Calculated properties

## A15 Cr$_{3}$Pt [Pm-3n], tin substitutional on platinum, 25% Sn-doped
WC results
density of states N(E) averaged over approximately E$_{F}$ ± 0.4 eV: 1.174 states/eV per atom

## Zr$_{3}$S$_{4}$Se$_{2}$ [P-3m1], vanadium substitutional on zirconium (next to 6 S), 8.33% V-doped
DD-r2SCANH results
computed widest band gap in the vicinity of the Fermi level: 0.684 eV
net μ$_{spin}$ per cell: 1 μB
max. atomic spin moment m$_{s}$: 1.478 μB

## MoCrPt$_{14}$ [P4/mmm]
r2SCAN+rVV10 results
density of states N(E) averaged over approximately E$_{F}$ ± 0.4 eV: 1.036 states/eV per atom
spin polarization P close to the Fermi level: 14.52 %
max. atomic spin moment m$_{s}$: 3.087 μB

## C15 NbCr$_{2}$, iron substitutional on chromium, site fraction 1/16
HSE06 results
density of states N(E) averaged over approximately E$_{F}$ ± 0.4 eV: 0.663 states/eV per atom

## TaCo$_{2}$Ni [R-3m], (0001) slab, 6.2-Å-thick slab
r2SCAN results
work function φ: 5.01 eV

## B$_{6}$As$_{5}$Sb [Pm], neutral boron vacancy (site 5 of 6), 48-atom cell, chemical potentials of the pure elements
PBEsol results
energy of formation: 1.82 eV

## beta-vanadium(V) oxide, iridium substitutional on vanadium (4-fold site), site fraction 1/8
r2SCAN+rVV10 results
energy of substitution: 7.19 eV

## La$_{3}$Y$_{5}$S$_{8}$ [R-3m], selenium substitutional on sulfur (next to 2 La and 4 Y), site fraction 1/16
r2SCAN results
unit cell dimension a: 7.987 angstrom
unit-cell parameter c: 19.89 angstrom
mean distance between the dopant and its 6 nearest neighbours: 2.937 angstrom
per-atom volume change ΔV/V$_{0}$: 0.791 %